First-principles data

With rev-vdW-DF2, we obtain for CH$_2$CN* → CHCN* + H* on Mo(110) (remark: not checked against measurements) a Δ$_r$E for separately adsorbed species of -0.28 eV.

Calculations on the reaction N-H* + RuCp2 → N-Ru(C5H5)* + CpH (RuCp2 = bis(cyclopentadienyl)ruthenium) on AlN(0001) slab in which three of every four top aluminum atoms carry NH$_2$ and the fourth carries NH$_3$ (1.00 nm² cell) with optB88-vdW//r²SCAN+rVV10 (remark: not checked against measurements; the polar slab has an unscreened field) yield a reaction energy from the separated reactants to the separated products of 1.00 eV.

With LAK + Landauer transport, we obtain for the Σ25 (534)[11-2] symmetric tilt grain boundary in fcc Rh (remark: the same calculation in r2SCAN missed its lab check) a RA of 0.376 fΩ m², a mean electron reflection probability of 46.0 % and a Landauer conductance per unit cross-sectional area of 1.222 ×10¹⁵ S/m².

Calculations on the electron-induced loss of a singly charged iodine cation from gas-phase CHI$_2$ leaving neutral CHI and 2 free electrons with B2GP-PLYP-D3(BJ)//ωB97X-D3(BJ) (remark: not checked against measurements; a ground state's spin is unsure) yield a thermochemical onset at 0 K of 12.82 eV.